amorphous Ga2O3, 108 O atoms, defect-free, melt-quenched sample 4 / r²SCAN (remark: not checked against measurements; a learned potential made the glass) / initial-state σ(ΔEB) of O 1s across atoms 0.33 eV / minimum initial-state O 1s binding energy shift relative to the mean -0.98 eV / maximum initial-state O 1s binding-energy shift relative to the mean over these atoms 0.87 eV
amorphous mixed oxide of indium, gallium and zinc in the atomic proportions 1:3:6, 84 O atoms, defect-free, melt-quenched sample 2 / r²SCAN (remark: not checked against measurements; a learned potential made the glass) / initial-state σ(ΔEB) of O 1s across atoms 0.35 eV / minimum initial-state O 1s binding energy shift relative to the mean -0.87 eV / maximum initial-state O 1s binding-energy shift relative to the mean over these atoms 0.78 eV
HfO2/SiO2 gate stack on Si(001), mean line of the regular O atoms inside the amorphous SiO2 on the channel's lower face in a stack / PBEsol on HSE06 geometries (remark: one small model of the interface) / standard deviation of the site-resolved initial-state O 1s XPS shifts 0.33 eV
amorphous InGaZnO4, 96 O atoms, defect-free, melt-quenched sample 4 / r²SCAN (remark: not checked against measurements; a learned potential made the glass) / initial-state σ(ΔEB) of O 1s across atoms 0.39 eV / minimum initial-state O 1s binding energy shift relative to the mean -0.88 eV / maximum initial-state O 1s binding-energy shift relative to the mean over these atoms 1.13 eV
TiN(001)/m-HfO2(010)/TiN(001) stack, mean line of the regular O atoms 3 to 5.5 Å from the metal in the monoclinic HfO2(010) in a stack / PBEsol on r2SCAN geometries (remark: one small model of the interface; the stack has a lower, rebuilt form) / standard deviation of the site-resolved initial-state O 1s XPS shifts 0.31 eV
amorphous InGaO_x (In/Ga = 1/1), 108 O atoms, defect-free, melt-quenched sample 2 / r²SCAN (remark: not checked against measurements; a learned potential made the glass) / initial-state σ(ΔEB) of O 1s across atoms 0.38 eV / minimum initial-state O 1s binding energy shift relative to the mean -0.96 eV / maximum initial-state O 1s binding-energy shift relative to the mean over these atoms 1.05 eV
layer of (100)-oriented o-HfO2 with an amorphous Al2O3 underlayer, mean line of the regular O atoms inside the orthorhombic HfO2 in a stack / PBEsol on HSE06 geometries (remark: one small model of the interface) / standard deviation of the site-resolved initial-state O 1s XPS shifts 0.19 eV
amorphous Al2O3/amorphous In3GaZn2O8 heterostructure, mean line of the regular O atoms inside the amorphous In3GaZn2O8 in a stack / PBEsol on HSE06 geometries (remark: one small model of the interface) / standard deviation of the site-resolved initial-state O 1s XPS shifts 0.36 eV
amorphous In-Zn oxide (In:Zn = 1:2), 84 O atoms, defect-free, quenched sample 1 / r²SCAN (remark: not checked against measurements; a learned potential made the glass) / initial-state σ(ΔEB) of O 1s across atoms 0.29 eV / minimum initial-state O 1s binding energy shift relative to the mean -0.62 eV / maximum initial-state O 1s binding-energy shift relative to the mean over these atoms 0.64 eV
SiO2/Si(110), mean line of the regular O atoms inside the amorphous SiO2 in a stack / PBEsol on HSE06 geometries (remark: one small model of the interface) / standard deviation of the site-resolved initial-state O 1s XPS shifts 0.11 eV
amorphous SiO2 on rutile SnO2(101), mean line of the regular O atoms inside the rutile SnO2 in a stack / PBEsol on HSE06 geometries (remark: one small model of the interface) / standard deviation of the site-resolved initial-state O 1s XPS shifts 0.21 eV
amorphous Al2O3/amorphous InGa3Zn2O8 heterostructure, mean line of the regular O atoms inside the amorphous InGa3Zn2O8 in a stack / PBEsol on HSE06 geometries (remark: one small model of the interface) / standard deviation of the site-resolved initial-state O 1s XPS shifts 0.39 eV
a-Al2O3 between molybdenum (110) contacts, mean line of the regular O atoms 3 to 5.5 Å from the metal in the amorphous Al2O3 in a stack / PBEsol on r2SCAN geometries (remark: one small model of the interface; the stack has a lower, rebuilt form) / standard deviation of the site-resolved initial-state O 1s XPS shifts 0.42 eV
amorphous mixed oxide of indium, gallium and zinc in the atomic proportions 2:1:2, 91 O atoms, defect-free, melt-quenched sample 3 / r²SCAN (remark: not checked against measurements; a learned potential made the glass) / initial-state σ(ΔEB) of O 1s across atoms 0.32 eV / minimum initial-state O 1s binding energy shift relative to the mean -0.75 eV / maximum initial-state O 1s binding-energy shift relative to the mean over these atoms 0.59 eV
orthorhombic Hf0.5Zr0.5O2(100) on amorphous Al2O3, mean line of the regular O atoms inside the amorphous Al2O3 in a stack / PBEsol on HSE06 geometries (remark: one small model of the interface; the alloy is an ordered stand-in) / standard deviation of the site-resolved initial-state O 1s XPS shifts 0.41 eV